Computed values

## amorphous SiO2 after drying, with 1.4 free OH/nm² and exposed, strained Si centers, C atom (in C6H10; bonded to 2 C, and to O of the surface) of reacted 3-hexyne (inserted into a surface Si-O bond), at a coverage of 0.69/nm²
PBEsol ΔSCF on r2SCAN+rVV10 geometries results
remark: its lab check passed, but had no case like this; one small patch, and a learned potential made the glass; the surface is metastable, as it has a lower form; other products may be lower
C 1s binding energy (referenced to the vacuum level of the adsorbate-free surface, calibrated to one measured line): 291.94 eV

## O-precovered Ru(0001) (0.25 ML, hcp sites, 2×2), C atom (bonded to 3 H and Al; one of 2 alike) of intact adsorbed AlMe2(OiPr), at a coverage of 0.99/nm²
r2SCAN ΔSCF on r2SCAN+rVV10 geometries results
remark: its lab check passed, but had no case like this
C 1s binding energy (referenced to the Fermi level, calibrated to one measured line): 282.71 eV

## bare Mo(110), C atom (bonded to 2 H and 2 C; 4.2 Å above the adsorbate-free surface's top heavy atom) of intact adsorbed HexSH, coverage 0.89 per nm²
PBEsol ΔSCF on r2SCAN+rVV10 geometries results
remark: its lab check passed, but had no case like this; at best metastable, as a reacted form is lower; the hole is probably overscreened in this small cell; a charge-transfer final state, so the main line may lie higher
C 1s binding energy (referenced to the Fermi level, calibrated to one measured line): 285.58 eV

## bare, unpassivated (-111) surface of the monoclinic polymorph of HfO2, C atom (bonded to 3 H and Si; one of 2 alike) of intact adsorbed SiMe2(NMe2)2, at a coverage of 0.76/nm²
r2SCAN ΔSCF on r2SCAN+rVV10 geometries results
remark: its lab check passed, but had no case like this; at best metastable, as a reacted form is lower
C 1s binding energy (referenced to the vacuum level of the adsorbate-free surface, calibrated to one measured line): 289.56 eV